First-principles data

orthorhombic VTiNb2O8 (Cmmm, orthorhombic)
functional: AM05
density of states within about 0.4 eV of the Fermi energy: 0.467 states/eV per atom
electron spin polarization in an energy window around EF: 58.63 %
max. atomic spin moment ms: 1.880 μB

Li3Tl (Fm-3m), Cd substituting for Tl, 1 in 8
functional: AM05
density of states within about 0.4 eV of the Fermi energy: 0.387 states/eV per atom

monoclinic Pt8LaSr3 (Cm, monoclinic), neutral Pt monovacancy (V_{Pt}) (site 1 of 4), cell size N_atoms = 36
functional: GGA-PBEsol
density of states within about 0.4 eV of the Fermi energy: 0.576 states/eV per atom

triclinic SnSi6C2Ge5 (P1, triclinic), As atom occupying a Ge lattice site (As_{Ge}) (site 1 of 5), 1 out of 10
functional: rev-vdW-DF2
density of states within about 0.4 eV of the Fermi energy: 0.143 states/eV per atom

hexagonal AlY6Sb2 (P-62m, hexagonal)
functional: HSE
density of states within about 0.4 eV of the Fermi energy: 0.917 states/eV per atom

tetragonal InPd12Y3 (P4/mmm, tetragonal), Sc atom occupying an Y lattice site (Sc_{Y}) (site 2 of 2), 1 out of 6
functional: r²SCAN
density of states within about 0.4 eV of the Fermi energy: 0.569 states/eV per atom

Pt2Pd8Bi (P-1), neutral Pd vacancy (site 3 of 4), 33-atom cell
functional: HSE
density of states within about 0.4 eV of the Fermi energy: 0.812 states/eV per atom

orthorhombic CrUC2 (Pnma, orthorhombic), Si atom occupying a C lattice site (Si_{C}) (6-fold site), 1 out of 16
functional: HSE
density of states within about 0.4 eV of the Fermi energy: 0.489 states/eV per atom